Calculated properties

When Au3NbTe4 in P-43m (temperature: 900, bands: hse06, doping: 19) is calculated with Boltzmann transport with scattering in proportion to the density of states (r2SCAN's bands fitted to HSE06's, with spin-orbit coupling), the thermopower at n = 10¹⁹ cm⁻³ and T = 900 K with a scattering rate proportional to the density of states is -606 μV K⁻¹ and the S (p = 10¹⁹ cm⁻³, T = 900 K, 1/τ ∝ DOS) is 302 μV K⁻¹.